Calculated properties

Ba2LaAgHf4O12 [Pm] by DFT-HSE06 => theoretical E_gap 5.09 eV
GaMgSbSe [Pmn2₁, no. 31] by DFT-HSE06 => theoretical E_gap 1.60 eV